crystal & space group & system & functional & total energy per atom referenced to zero strain [meV/atom] & average of the two in-plane principal stresses (tension taken as positive) [GPa] \\
\hline
Sr2ZnTe2F2 & P-4m2 & +1.2% biaxial strain in the (100) plane & SevenNet-0+D3(BJ) (machine-learned potential) & 1.430 & 0.812 \\